With GGA-PBEsol, we obtain for stannite-type Ag2ZnGeS4 a direction-averaged hole mass mh (harmonic mean) of 0.249 m0.
Calculations on Ca4Ni4Ga in C2/m, monoclinic with MACE-MPA-0 (machine-learned potential) yield a shear modulus (VRH average) of 27.82 GPa, an E_Hill of 69.77 GPa, a νH of 0.254, a polycrystalline P-wave velocity of 4.530 km s⁻¹, a polycrystalline transverse sound velocity of 2.601 km s⁻¹ and a θD^el of 312.5 K.